Simulation summary

compound & system & method & remark & only stable charge state within the gap of amorphous In$_2$O$_3$ [e] \\
\hline
an O vacancy with added F near the interface of amorphous HfO2 on amorphous In2O3 & 2.4 Å into the amorphous In2O3 from interface 1 & HSE06 & one site in one model; shallow levels aren't counted & 1 \\